DFT results

PET-OMat-S (machine-learned potential) predicts that YFeB [P4/nmm] (at p = 4 GPa) has a mean atomic volume of 15 Å^3/atom.

SevenNet-l3i5 (machine-learned potential) gives Ni3C [P6322] a mean atomic volume of 10 Å^3/atom.

r2SCAN predicts that Lu2SSe2 [Immm] (uniaxial ε_[001] = +2%, ε_⊥ = 0) has a m_e* of 0.40 m_e.

RS-DDH gives KLaCl4 [P4/mmm] a calculated bandgap of 6.7 eV.

HSE06 predicts that B1 LaSb (remark: doubtful: it includes the strain energy of another functional's geometry) has a relative energy vs. the P4/mmm polymorph of -338.3 meV/atom.

HISS gives Nb2TiVO8 [Cmmm] a mean atomic volume of 11 Å^3/atom.

PBEsol+D3(BJ) predicts that CdBi2S4 [R-3m] (-1.5% uniaxial strain along [1-100]) has a mean atomic volume of 23 Å^3/atom.

HSE06 gives Cs2IrF5 [P4/mmm] (remark: doubtful) a hole effective mass (harmonic mean over directions) of 4.454 m_e.

MACE-MPA-0 (machine-learned potential) predicts that NiAg2Cu2Ir2 [P1] (P1 configuration, 68% heteroatomic pairs) has a polycrystalline shear wave velocity of 1.894 km/s and a Debye temperature derived from elastic moduli of 262.1 K.

PBEsol gives Os4Pt5 [I4/mmm] a bulk elastic modulus of 334 GPa.

PBEsol gives Li3CoC4 [Immm] a magnetic moment of 0.0 Bohr magnetons per atom.

SCAN gives InGa3BAs5 [R3m] (at p = 8 GPa) a calculated bandgap of 0.0 eV.

LDA gives C2H6N10S2 [P-1] a hole effective mass (harmonic mean over directions) of 1.569 m_e.

AM05 gives AgBiSb2Te4 [Pmmm] (remark: doubtful) a DOS near E_F (about ±0.4 eV) of 0.484 states/eV per atom.

rVV10 predicts that Nb2Se [P4/nmm] has a DOS near E_F (about ±0.2 eV) of 0.695 states/eV per atom, a Voigt–Reuss–Hill shear modulus of 40.40 GPa, an E_Hill of 102.9 GPa, a stiffness matrix element C11 of 218.5 GPa, a stiffness matrix element C12 of 95.84 GPa and a stiffness matrix element C13 of 28.19 GPa.

r²SCAN+rVV10 predicts that WTiMo2S8 [Imm2] has a formation energy per atom of -1.1 eV per atom.

OFR2 gives Sr2Cu2SnGe3 [Amm2] (remark: doubtful: it includes the strain energy of another functional's geometry) a formation energy per atom of -0.4 eV per atom.

r²SCAN+rVV10 predicts that CoNi2Cu3Al6 [Pm] has a DOS near E_F (about ±0.4 eV) of 0.267 states/eV per atom, a spin polarization ratio near the Fermi energy of -2.63 % and a maximum spin magnetic moment on a single atom of 0.793 Bohr magnetons.

HSE06 predicts that Mg2ZnS2Te [Cmc21] has an a of 12.26 angstrom, a b-axis lattice constant of 7.167 angstrom, a unit-cell edge length c of 6.755 angstrom, a density of 3.422 g/cc and an avg. NN distance r_NN of 2.446 angstrom.

r2SCAN predicts that NbSi [Amm2] has a mean atomic volume of 16 Å^3/atom.

HSE06 gives BaBi2 [C2/m] a mean atomic volume of 40 Å^3/atom.

HSE06+D3 predicts that C20H14N4 [P-1] has a calculated direct gap E_g,dir of 2.868 eV.

r2SCAN gives NiRu2Cu5 [Pmmm] a density of 9.950 g/cc, an avg. NN distance r_NN of 2.462 angstrom, an a of 2.462 angstrom, a b-axis lattice constant of 5.181 angstrom, a unit-cell edge length c of 7.570 angstrom and a mean Ru-site bond distance (CN = 12) of 2.577 angstrom.

PBEsol+SOC gives UFe2Si2 [I4/mmm] (+1.5% equibiaxial strain in (001)) a magnetic moment of 0.0 Bohr magnetons per atom.

r2SCAN predicts that pseudocubic Si3P4 [P-43m] has a mean atomic volume of 19 Å^3/atom.

r2SCAN predicts that Pb4SnS4Te [I4mm] (uniaxial ε_[100] = +1%, ε_⊥ = 0) (remark: doubtful) has a hole effective mass (harmonic mean over directions) of 0.334 m_e.

LDA gives Ti2Cu3 [I4/mmm] a DOS near E_F (about ±0.2 eV) of 1.094 states/eV per atom and a maximum spin magnetic moment on a single atom of 0.000 Bohr magnetons.

LDA predicts that LiHfRhGe [F-43m] has a Voigt–Reuss–Hill shear modulus of 75.78 GPa, an E_Hill of 197.2 GPa, a stiffness matrix element C11 of 223.3 GPa, a stiffness matrix element C12 of 136.3 GPa and a stiffness matrix element C44 of 109.9 GPa.

MACE-MPA-0 (machine-learned potential) predicts that K5PdAgO2 [P4/mmm] (-1% strain applied along the [001] axis) has a mean atomic volume of 30 Å^3/atom.

HSE06+D3 predicts that IBr3 [P-1] (at p = 1 GPa) has a calculated direct gap E_g,dir of 2.080 eV and a hole effective mass (harmonic mean over directions) of 1.661 m_e.

PBEsol predicts that FeCo2B [Pnma] (-1.2% biaxial strain in the (010) plane) has a mean atomic volume of 9 Å^3/atom.

r2SCAN gives PtCo2CuRuAl5 [Cm] (uniaxial ε_[010] = +3%, ε_⊥ = 0) a DOS near E_F (about ±0.2 eV) of 0.595 states/eV per atom, an energy relative to the unstrained structure of 10.27 meV/atom and an applied uniaxial stress (σ > 0 for tension) of 7.751 GPa.